Computed values

We ran r2SCAN on HfGeTe4 (space group #36) and found that its ε_inf is 13.30.
When Lu3Sc2Ga3O12 (lutetium scandium gallium oxide) (space group #230) is calculated with r2SCAN, the ε_inf is 3.95, the min ω_opt(Γ) is 75 cm^-1, the wavenumber of the highest vibrational mode at the Brillouin zone center with TO–LO splitting is 749 cm^-1 and the average frequency of the IR-active modes is 172 cm^-1.
We ran r2SCAN on Li2SiS3 (space group Cmc21) and found that its ε_inf is 4.06, its min ω_opt(Γ) is 94 cm^-1, its wavenumber of the highest vibrational mode at the Brillouin zone center with TO–LO splitting is 637 cm^-1 and its average frequency of the IR-active modes is 365 cm^-1.
We ran r2SCAN on KAuSe (potassium gold selenide) (space group #63) and found that its ε_inf is 4.85.
When PbTa2O6 (lead tantalum oxide) (space group #83) is calculated with HSE06, the ε_inf is 4.78, the min ω_opt(Γ) is -87 cm^-1 and the wavenumber of the highest vibrational mode at the Brillouin zone center with TO–LO splitting is 1002 cm^-1.
When PrZr3F15 (praseodymium zirconium fluoride) (space group #160) is calculated with r2SCAN, the ε_inf is 2.43, the lowest optical phonon frequency is 26 cm^-1, the wavenumber of the highest vibrational mode at the Brillouin zone center with TO–LO splitting is 664 cm^-1, the largest principal refractive index is 1.56 and the largest principal Born effective charge of Zr is 5.26 e.
When BaPbHf2O6 (barium lead hafnium oxide) (space group #225) is calculated with HSE06, the ε_inf is 4.87, the min ω_opt(Γ) is -126 cm^-1 and the wavenumber of the highest vibrational mode at the Brillouin zone center with TO–LO splitting is 842 cm^-1.
When Li2IBr (space group P4/nmm) is calculated with r2SCAN, the ε_inf is 3.52.
When LaBi3O4Cl4 (space group Amm2) is calculated with HSE06, the ε_inf is 4.74, the min ω_opt(Γ) is 53 cm^-1 and the wavenumber of the highest vibrational mode at the Brillouin zone center with TO–LO splitting is 555 cm^-1.
We ran r2SCAN on NaBa4Bi3O12 (sodium barium bismuth oxide) (space group #229) and found that its ε_inf is 4.65, its min ω_opt(Γ) is -79 cm^-1 and its wavenumber of the highest vibrational mode at the Brillouin zone center with TO–LO splitting is 681 cm^-1.
We ran r2SCAN on CsLiHf2S5 (cesium lithium hafnium sulfide) (space group #63) and found that its ε_inf is 5.49.
When Na3(BF4)F2 (space group P21/m) is calculated with r2SCAN, the ε_inf is 1.78.